Computed values

Formula, Symmetry, Case, Method, Computed bandgap [eV]
ordered Ge₀.₇₅Si₀.₂₅, "P6₃mc, hexagonal", biaxially strained by -1.6% in the (0001) plane, HSEsol, 0.73